PdSi (space group Pnma), free-standing 0.57 nm diameter [010] nanowire, 6 atoms per repeat, as Pd3Si3, 300 K, current along the wire
functional: r2SCAN meta-GGA
remark: not checked against measurements; gapped, so only thermal carriers conduct and the value is very unsure
ballistic conductance: 0.939 G₀
ballistic conductance per cross-sectional area: 0.283 ×10¹⁵ S/m²
ratio to the bulk's ballistic conductance per area: 0.575
ratio to the bulk's conductivity (at the same constant relaxation time): 0.267